DFT results

Q: What does rev-vdW-DF2 give for CFC(O)O on Rh(211)?
A: The d_min(O–Rh), adsorbate O to surface Rh is 2.09 angstrom, the d_min(C–Rh), adsorbate C to surface Rh is 2.01 angstrom, the d_max(O-C) within the adsorbate is 1.28 angstrom, the C-C bond length of the adsorbed species is 1.52 angstrom and the length of the C–F bond in the adsorbed state is 1.38 angstrom.